HSE06 run on Ti8N (P4_2/mnm, #136) finished: computed bandgap = 0.00 eV
LDA run on CrRePt6 (P4/mmm, #123) finished: formation energy = -0.05 eV atom⁻¹
r2SCAN+D3(BJ) run on Na2La2SbCl5 (I4/mmm), on the lattice of Na2La2AsCl5 finished: mean nearest-neighbour (NN) spacing = 2.849 Å, mean distance between the antimony site and the 6 closest atoms = 3.062 Å
HSE06 run on GaAl2As3 (P3m1), +2.4% biaxial strain in the (0001) plane finished: cell volume per atom = 23.7 Å3/atom
HSE06+D3(BJ) run on C24H18N6 (P-1, #2), at 1 gigapascals finished: computed minimum vertical band gap = 0.556 eV
r2SCAN run on VFeGa (I4mm, #107) finished: unit cell dimension a = 2.848 Å, cell parameter along the c axis = 9.058 Å, crystallographic density Dx = 7.979 g/cm³, mean nearest-neighbour (NN) spacing = 2.441 Å
PBEsol run on Mg2Y3In (Cmmm, #65) finished: crystallographic density Dx = 4.566 g/cm³, mean nearest-neighbour (NN) spacing = 3.214 Å, unit cell dimension a = 5.258 Å, b lattice parameter = 15.88 Å, cell parameter along the c axis = 3.747 Å, average distance from the Y site to its first coordination shell = 3.334 Å
BEEF-vdW run on Fe2Pt2PdNi2 (C2/m, #12) finished: magnetic moment per atom = 1.16 μB/atom
PET-OMat-S (machine-learned potential) run on ScRh2PtB (P4/mmm, #123) finished: formation energy = -0.79 eV atom⁻¹
evGW@r2SCAN run on AuCl3 (P21/c), +4.5% shear strain between [001] and [010] finished: absorption edge at α = 10 μm⁻¹ = 4.253 eV, reflectance at 589 nm = 12.12 %, real part of the complex refractive index at 589 nm = 2.068, k at 589 nm = 0.000, real part of the complex refractive index at 193 nm = 2.846, k at 193 nm = 0.920
LDA run on YSbSe3 (Cc, #9) finished: computed minimum vertical band gap = 0.617 eV
HSE12 run on Hg2PoTe (P4/mmm, #123) (remark: without LO-TO splitting) finished: highest optical phonon frequency at Γ = 102 1/cm
LDA run on C26H12Br4GaS14 (P21/m), -0.8% biaxial strain in the (001) plane finished: density of states within about 0.4 eV of the Fermi energy = 0.054 states/eV per atom
r2SCAN run on MgCdPbSnTe4 (P2/m), on the lattice of MgZnPbSnTe4 finished: mean nearest-neighbour (NN) spacing = 3.033 Å, mean distance between the cadmium site and the 6 closest atoms = 2.995 Å
r2SCAN+rVV10+SOC run on Mg4Ag2Au4InHg (P2/m, #10) (remark: doubtful: it includes the strain energy of another functional's geometry) finished: formation energy = -0.38 eV atom⁻¹
vdW-DF-C09 run on SrMgZrVO6 (F-43m) finished: magnetic moment per atom = 0.10 μB/atom